{"compound": "O8P2SnSr", "space_group": "No. 12", "method": "r2SCAN+D3(BJ)-ATM", "orientationally averaged electronic relative permittivity εr,∞": 2.784, "direction-averaged n(0)": 1.668}
{"compound": "Ir2Mg2P", "space_group": "No. 127", "method": "TM", "DOS within ~0.2 eV of EF [states/eV per atom]": 0.519}
{"compound": "Ir2CoNi", "space_group": "C2/m", "system": "+1.5% uniaxial strain along [100], other dimensions held", "method": "DFT (r2SCAN)", "remark": "without LO-TO splitting", "highest Γ-point phonon frequency [cm⁻¹]": 247}
{"compound": "Al2AsGaP2", "space_group": "No. 44", "method": "PBEsol0", "theoretical smallest valence-to-conduction band gap at the same k-point [eV]": 2.998}